Computed values

Al$_3$Li$_7$O$_8$ in P$\bar{1}$, element: Li, temperature: 600, vacancies: 2; PET-MAD corrected by r2SCAN, by classical dynamics (remark: an upper limit); log10 of Li's tracer diffusion coefficient (or its upper limit) at 600 K with 2% of its sites empty, in dynamics under a potential corrected by DFT -7.51 cm²/s; log ionic conductivity of Li (or its upper limit) at 600 K with 2% of its sites empty -2.27 log₁₀ of S/cm